Formula  Symmetry  Case  Theory  Result
WHf2N3  Immm, orthorhombic  -  PBEsol  lowest optical phonon at the zone centre (negative if imaginary) -77.98 cm⁻¹
Bi2HfBa  R-3m, rhombohedral  (0001) biaxial strain, ε = -2%  PET-OMat-S (machine-learned potential)  volume 33.9 Å³ per atom
Al4Ag3CuMg4  P2/m, monoclinic  -  r²SCAN  density 4.702 g/cm³; mean distance to the nearest neighbour 2.719 Å; lattice constant a 5.414 Å; lattice constant b 5.298 Å; lattice constant c 7.293 Å; β of the conventional cell 91.16 °
CuAlCo  I4mm, tetragonal  -  PBEsol  theoretical band gap 0.00 eV
Mg4GeSe5  I4/m, tetragonal  -  HISS  transverse speed of sound in a polycrystal 3.157 km/s; elastic Debye temperature 378.3 K
HgB2C8N8  P-3m1, trigonal  -  r2SCANh  theoretical smallest direct gap 6.041 eV
GaAl4NAs4  I-4, tetragonal  -  HSE06  formation energy -0.65 eV per atom
AlGaInP3  Cm, monoclinic  -  SCAN  theoretical smallest direct gap 1.996 eV